Computed values

Q: What does PBEsol on r2SCAN+rVV10 geometries give for a free-standing (100) film of 6 cation layers cut from non-polar orthorhombic (Pbcn) Hf0.5Zr0.5O2 (indexed on a 4.9 × 5.7 × 5.2 Å cell, Hf and Zr in alternate planes, at -1.5% biaxial strain, bare) (remark: not checked against measurements)?
A: The energy of the equally strained crystal that it was cut from relative to the bulk monoclinic (P21/c) phase without strain is 152.6 meV per cation.